compound & system & theory & outward z-displacement of Ga at time 14.27 fs [Å] & outward z-displacement of Ga at time 29.9 fs [Å] & outward z-displacement of Ga at time 44.45 fs [Å] & outward z-displacement of Ga at time 61.23 fs [Å] & outward z-displacement of Ga at time 80.24 fs [Å] & outward z-displacement of Ga at time 97.58 fs [Å] \\
\hline
pristine In$_{0.5}$Ga$_{0.5}$As(110) & recoil ejection of Ga from the surface, kick 50° from the outward normal at a random open azimuth to the Ga atom, which has 3 Ga-As bonds to the surface and lies 0.84 Å below the highest atom, 1.46 nm² cell at 0 K, one trajectory after a recoil of 11.49 eV & r2SCAN molecular dynamics & 0.51 & 1.04 & 1.50 & 2.01 & 2.55 & 3.03 \\